Computed values

Compound; Symmetry; Functional; Remark; Highest Γ-point phonon frequency [cm^-1]
hexagonal SnZnSe2; P-6m2; DFT (LDA); without LO-TO splitting; 286